DFT results

Si$_{0.5}$Ge$_{0.5}$(100)(2×1) with one H at each end of every dimer, after taking up 3.3 × 10¹⁴ HF/cm², recoil ejection of H from the surface, T = 0 K, cell area A = 1.22 nm², outward recoil ⊥ surface, H bound to 1 surface Ge, height −1.79 Å relative to the topmost atom | r2SCAN | H–Ge bond length to the surface before the recoil: 1.53 Å | net Bader charge of the kicked hydrogen atom prior to recoil: -0.24 e